a free-standing (101) film of 8 cation layers cut from polar orthorhombic (Pca21) ZrO2, polar axis c, with 2 × (OH⁻ added on the positive face and H⁺ added on the negative face) per 37 Å² cell
functional: LDA on r2SCAN+rVV10 geometries
remark: not checked against measurements; it may have no barrier to the lower form; sensitive to the arrangement of H; only metastable
vacuum level difference between the polar faces (positive minus negative): 0.10 eV